Formula; Space group; Functional; Result
CaFe2GeO6; C2; r²SCAN; largest on-site spin moment 4.120 μ_B
IrAgCd4In2; No. 160; PBEsol; average volume per atom 19.0 A^3/atom